## Ni (space group Fm-3m), I at a vacancy trap site, ferromagnetic, vacancies in equilibrium, under 1 bar of I2, if no compound forms
r2SCAN on rescaled RPBE geometries results
remark: not checked against measurements; this functional tends to overestimate metals' moments
log10 of the iodine solubility (atoms per host atom) at 100 °C: -45.7
log10 of the iodine solubility (atoms per host atom) at 400 °C: -27.4
log10 of the iodine solubility (atoms per host atom) at 800 °C: -18.9

## TiSi2 (space group Fddd), I interstitial (I_i), I takes a site of Si and pushes that atom out, under 1 bar of I2, if no compound forms
RPBE on rescaled r2SCAN geometries results
remark: not checked against measurements; the small cell strains the interstitial, raising its energy
log10 of the iodine solubility (atoms per host atom) at 100 °C: -73.9
log10 of the iodine solubility (atoms per host atom) at 400 °C: -43.3
log10 of the iodine solubility (atoms per host atom) at 800 °C: -29.0

## Pd (space group Fm-3m), interstitial I, under 1 bar each of HI and H2, if no compound forms
PBEsol on rescaled r2SCAN geometries results
remark: not checked against measurements; run without spin, though r2SCAN would give the crystal moments; the small cell strains the interstitial, raising its energy
log10 of the iodine solubility (atoms per host atom) at 100 °C: -67.0
log10 of the iodine solubility (atoms per host atom) at 400 °C: -39.2
log10 of the iodine solubility (atoms per host atom) at 800 °C: -26.2